formula; system; method; remark; result
a-InGaZnO (In:Ga:Zn = 10:1:1) with one O atom replaced by N; at an O site originally bonded to In at 2.01 Å, In at 2.12 Å, In at 2.14 Å, Fermi level at the conduction band minimum, against ½N2 and ½O2; HISS; "a learned potential made the glass; not checked against measurements, and a related check on crystals missed; a single hole may be bound too weakly; one site in one model"; formation energy (charge 0) 4.82 eV
elementary step SiH2F* + * → SiH2* + F* on Ir(211); -; rev-vdW-DF2; -; "F-Si distance in the transition state (breaking bond) 2.42 Å; magnitude of the transition state's imaginary frequency (rigid slab) 191 cm-1; net Bader charge on the adsorbate in the transition state 0.22 e; zero-point correction to the forward barrier -0.04 eV"
amorphous Si3N4 with 4.3 NH2 and 4.3 NH per nm², carrying the product of Ru(dmbd)(CO)3 → Ru(dmbd)(CO)2* + CO; reaction Ru(dmbd)(CO)2* + H2 → RuH(CO)2(dmbd·H)*, 1.16 nm² cell, gas at 10 Pa; transition-state theory on r²SCAN+rVV10; "not checked against measurements; a higher saddle may lie on the way; its edge-sharing tetrahedra may be unusually reactive; one patch of a glass that a learned potential made; the product can fall back, so it assumes a further step that takes 1 s; the slab has a lower form"; "log10 of the net rate per site in s⁻¹, ignoring competing reactions (150 °C) -13.1; log10 of the net rate per site in s⁻¹, ignoring competing reactions (250 °C) -12.6; log10 of the net rate per site in s⁻¹, ignoring competing reactions (350 °C) -12.3; log10 of the net rate per site in s⁻¹, ignoring competing reactions (450 °C) -12.1"
a-Ta2O5 with an OH site density of 4.7 sites/nm²; "H2O adsorbed on a full inhibitor layer of bis(dimethylamino)dimethylsilane (bound by SiMe2(NMe2)2 + H* → SiC4H12N* + C2H7N; 3.1 per nm²), 1.27 nm² cell"; rev-vdW-DF2//r²SCAN+rVV10; "r2SCAN+rVV10 missed its lab check on layers' densities and losses; one patch of a glass that a learned potential made; the slab has a lower form"; molecular adsorption energy (negative if bound) -0.58 eV